First-principles data

## low-density a-InGaZnO4 model with ρ = 5.24 g·cm⁻³, Ga atom (neighbours O at 1.81, 1.82, 1.87 and 1.92 Å; nearest metal Zn at 2.88 Å; 4.72 Å from the defect) at an O vacancy (charge +1; the missing O was bonded to 1 In, 1 Ga and 1 Zn; nearest metals In at 2.3 Å, Zn at 2.6 Å, Zn at 2.8 Å, Ga at 2.9 Å and In at 3.1 Å)
LAK on r2SCAN geometries results
remark: a learned potential made the glass; it may ionize in a larger cell; this form is never the stable one in HSE06
spin-up minus spin-down s-electron count in the atomic PAW sphere: 0.004 electrons
atomic p spin population (PAW sphere): 0.004 electrons
atomic d spin population ρ_d within the PAW radius: 0.001 electrons